We ran PBEsol on Hf5MnCo4 (P4/mmm) and found that its volume is 15.1 Å^3/atom. We ran r²SCAN on Ta6PtAl2 (P-62m) and found that its volume is 17.5 Å^3/atom. We ran PBEsol on ZnGeO3 (Amm2) and found that its volume is 14.3 Å^3/atom. When BaOsSbO6 (P312) is calculated with SevenNet-0 (machine-learned potential), the shear modulus (VRH average) is 28.79 GPa, the Hill Young's modulus EH is 77.60 GPa, the elastic constant C11 is 148.4 GPa, the elastic constant C12 is 87.37 GPa, the elastic constant C13 is 55.82 GPa and the elastic constant C33 is 99.19 GPa. We ran PET-MAD-S 1.6 (machine-learned potential) on Sr2HFBr2 (P-4m2) and found that its ΔEf is -2.57 eV per atom. When Fe13Ge3 (Pm-3m) (+1.5% uniaxial strain parallel to [110]) is calculated with PBEsol, the density of electronic states g(E) within roughly 0.4 eV on either side of the Fermi level is 0.967 states/eV per atom, the spin polarization P close to the Fermi level is -3.65 %, the maximum local spin moment is 2.489 μ_B, the E_strain is 1.601 meV atom⁻¹ and the uniaxial normal stress (compression negative) is 3.108 GPa. When Au7Ag2In2 (C2/m) (-0.5% uniaxial strain parallel to [001]) is calculated with TM, the density of electronic states g(E) within roughly 0.4 eV on either side of the Fermi level is 0.312 states/eV per atom. When ordered K0.6Na0.4Br (I4/mmm) (in the K3In2Br5 lattice) is calculated with GW (G₀W₀@r²SCAN), the calculated VBM–CBM gap is 6.42 eV.